According to r2SCAN meta-GGA, the (312) surface plane of tungsten boride (W2B) (I4/mcm, tetragonal) has a γ_surf of 3.50 J/m2.
At the r2SCAN meta-GGA level, manganese aluminum boride (MnAlB4) (P6/mmm, hexagonal) (ISPIN = 1) shows a density of 4.40 g/cm³, a cohesive energy of 5.24 eV per atom and an electronic density of states at the Fermi level N(E_F) of 0.91 per eV per atom.
According to r2SCAN meta-GGA, γ-Zn11Ni2 has a B_0 of 118 GPa.
At the r2SCAN meta-GGA level, InAl(BO3)2 (R-3) shows a density of 4.72 g/cm³, a ΔE vs. competing phases of -7 meV/atom and a cohesive energy of 6.17 eV per atom.
At the r2SCAN meta-GGA level, Nowotny–Juza ZnLiP shows a B_0 of 70 GPa.
At the r2SCAN meta-GGA level, MgBeS2 (I-42d) shows an E_form of -1.39 eV per atom.
At the PBEsol+DMFT at 600 K with a fixed double counting level, nickel hafnium nitride (NiHf2N2) (I4/mmm, tetragonal) (double counting: fixed, bands: pbesol, kelvin: 600) shows a share of the density of states projected onto magnetic ions at the poorer gap edge in dynamical mean-field theory (0 if there is no gap or a wide band sets it) of 0.00 %.
According to r²SCAN+rVV10, Cd5TeSe4(11-21) (P3m1, trigonal) has a γ_surf of 0.45 J/m2.
According to the RPA on formation and cohesion (on r²SCAN's orbitals), NbNiAl intermetallic (Imma, orthorhombic) has a RPA atomization energy per atom of 5.28 eV per atom and an E_f (RPA) of -0.464 eV per atom.
According to derived from the RPA on formation and cohesion (on r²SCAN's orbitals), B2O3-I has a RPA-calculated energy of formation per atom of oxygen of -4.30 eV.
According to r2SCAN meta-GGA, the (211) surface of CaPbAl4O8 (Imm2) has a γ_surf of 1.47 J/m2.
According to an optimally tuned hybrid (PBE-based), silver zinc aluminum telluride (AgZn2AlTe4) (I-42m, tetragonal) has a SR exact-exchange weight from optimal tuning of 34.5 % and a position variance ⟨r²⟩ − ⟨r⟩² of the tuning Wannier function of 3.35 Å².